Calculated properties

| crystal | space group | system | theory | remark | result |
|---|---|---|---|---|---|
| LiN3 | C2/m | - | DFT-PBEsol | doubtful | hole eff. mass (directional harmonic avg.) 1.934 m_e |
| AgPdSc₂ | Fm3̄m, No. 225 | (1 1 0) slab, 7.0 Å film | DFT (r2SCAN) | - | computed E_gap 0.00 eV |
| TiZrSr₂O₆ | I4/m, No. 87 | (1 0 0) slab, 5.6 Å film | DFT (r2SCAN) | - | mean nearest-neighbour distance 2.016 Å; film thickness measured between the outermost atomic centers 4.819 Å; shortest interatomic distance d_min 1.772 Å |
| Sn2GeSi11 | Cm | Ga substituting for Sn (site 1 of 2), 1 in 6 | DFT-PBEsol | doubtful | substitution energy E_sub -0.41 eV |
| AlGa₂As₃ | R3, No. 146 | - | hybrid DFT (HSE06) | - | computed maximum gap around the Fermi energy 1.513 eV; computed energy separation between the highest filled and lowest empty states 1.513 eV |
| Mn₂CdBr₆ | C2/m, No. 12 | - | r2SCAN+rVV10 | doubtful | electron effective mass m* 1.54 m_e |
| PbSr₂B₃P₃O₁₅ | C2, No. 5 | - | DFT (r2SCAN) | doubtful | electron effective mass m* 2.16 m_e |
| Ga₂Au₂Y | I4/mmm, No. 139 | (1 0 0) slab, 7.9 Å film | DFT (r2SCAN) | - | density of states within about 0.2 eV of the Fermi energy 0.562 states/eV per atom |
| ZnCa₂NAs | P2₁/m, No. 11 | (1 0 0) slab, 19.0 Å film | hybrid DFT (HSE06) | - | computed direct band gap 1.209 eV |
| GaZn₂Sc | P4/mmm, No. 123 | - | HSE12s | - | stiffness matrix element C33 123.6 GPa; stiffness matrix element C44 63.87 GPa; νH 0.253 |
| LaPTe | Pnma, No. 62 | (0 1 0) slab, 8.0 Å film | DFT-PBEsol | doubtful: the gap is so narrow that the bands may be crossed or inverted | computed E_gap 0.14 eV |
| Mg2Rh | - | (110) film, about 11 Å thick, with Al for the outermost Mg | DFT (r2SCAN) | - | density of states within about 0.2 eV of the Fermi energy 0.570 states/eV per atom |
| MoPd5 | - | (10-10) film, about 8 Å thick ({11-20} on the underlying hexagonal axes) | hybrid DFT (HSE06) | - | electron work function 4.72 eV |
| Ca2CdAsBi | Cmc21 | (110) surface, 8.6 Å film | hybrid DFT (HSE06) | - | electron affinity 2.53 eV |
| In₃AgAuPdY₃ | P3, No. 143 | neutral Y-on-In antisite (Y_In), 27-atom cell, from the pure elements | GAM | doubtful: it includes the strain energy of another functional's geometry | formation enthalpy 1.23 eV |
| Ba3Tm2O5Cl2 | I4/mmm | - | HISS | doubtful | computed maximum gap around the Fermi energy 5.721 eV |
| Sr₃GeO | Imma, No. 74 | neutral O self-interstitial (Oᵢ), 30-atom cell, from the pure elements | r2SCAN+rVV10 | - | formation enthalpy -4.09 eV |
| InMgCa | P4/nmm, No. 129 | - | MACE-MPA-0 (machine-learned potential) | - | ΔEf -0.33 eV/atom |
| Pb₃BaSeS₃ | I4/mmm, No. 139 | - | SevenNet-0 (machine-learned potential) | - | ΔEf -0.93 eV/atom |
| Zr₃CaN₄ | P6₃/mmc, No. 194 | neutral Ca vacancy (V_Ca), 48-atom cell, from the pure elements | hybrid DFT (HSE06) | doubtful: it includes the strain energy of another functional's geometry | formation enthalpy 2.06 eV |
| Mg3BN3 | P4/mmm, #123 | Zn incorporated on the B sublattice, 1 in 8 | DFT-PBEsol | - | substitution energy E_sub 2.62 eV |
| AlHg₂AgS₄ | I4̄2m, No. 121 | - | DFT (r2SCAN) | - | computed direct band gap 0.910 eV |
| Cd7HgS7Se | R3m | - | HISS+SOC | - | computed maximum gap around the Fermi energy 1.300 eV; computed energy separation between the highest filled and lowest empty states 1.300 eV |
| Zr₆NO₂ | Pnnm, No. 58 | (0 0 1) slab, 19.4 Å film | DFT-PBEsol | - | electron work function 3.02 eV |
| Hf5In3 | Cmmm | neutral B interstitial, 32-atom cell, Hf-rich | N12 | doubtful: it includes the strain energy of another functional's geometry | formation enthalpy -1.06 eV |
| FeV₃Nb₂ | R3̄m, No. 166 | - | revTPSS | - | density of states within about 0.4 eV of the Fermi energy 1.043 states/eV per atom |
| Co₃VZr₂ | P6₃/mmc, No. 194 | (101̄0) slab, 13.0 Å film | DFT-PBEsol | - | density of states within about 0.2 eV of the Fermi energy 1.240 states/eV per atom |
| V₅BGe₃ | P6₃/mcm, No. 193 | Ga incorporated on the B sublattice (Ga_B), 1 in 4 | hybrid DFT (HSE06) | - | substitution energy E_sub 2.16 eV |
| MgCaSrPSb | Cmc2₁, No. 36 | neutral Sr vacancy (V_Sr), 30-atom cell, from the pure elements | optB88-vdW | doubtful: it includes the strain energy of another functional's geometry | formation enthalpy 4.62 eV |
| Ga₅N₃S₃ | Pmm2, No. 25 | - | MS2 | doubtful: it includes the strain energy of another functional's geometry | ΔEf -0.45 eV/atom |
| V₂Ta₁₆N₉ | C2/m, No. 12 | middle pair | hybrid DFT (HSE06) | - | density of states within about 0.4 eV of the Fermi energy 0.307 states/eV per atom |
| BiPbO₂Cl | Cmcm, No. 63 | (1 1 0) slab, 5.1 Å film | DFT-PBEsol | - | ionization potential 5.43 eV |